Simulation summary

Crystal, Space group, Case, Method, Remark, E_vac − EF [eV]
Sc2TeSe (11-20), P-6m2, 3.9-Å-thick slab, v2-sregTM, -, 3.8
TiBi2 (101), I4/mcm, 4.5-Å-thick slab, HSE06, -, 4.2
VPd2, -, "(100)-oriented slab, approximately 12 Å thick, with Cu on the outermost Pd sites", PBEsol, -, 4.6
Ru2Si, C2/m, "(001) surface, 21.7 Å film", HSE12s, -, 4.4
YCuBC (100), P4/nmm, 5.3-Å-thick slab, r²SCAN+rVV10, -, 3.8
AgAuCuSn, -, "(010) film, about 9 Å thick (on the ordered crystal's own axes), with In for the outermost Ag", HSE06, -, 4.2
TiMoAl2 (010), Imm2, 12.6-Å-thick slab, LDA, -, 4.5
RhSn2 (110), Fm-3m, 11.2-Å-thick slab, r²SCAN+SOC, -, 4.5
CaRhSi (100), P4/nmm, 14.3-Å-thick slab, LDA, -, 3.7
ZrCo4P2, P42/mnm, "(001) surface, 5.2 Å film", r²SCAN, doubtful, 4.2
Hg2NbF6 (10-10), P-31m, 17.3-Å-thick slab, r²SCAN+D3(BJ)-ATM, doubtful, 6.4
Ti2CrCN2 (010), Immm, 8.3-Å-thick slab, r²SCAN+rVV10, -, 3.6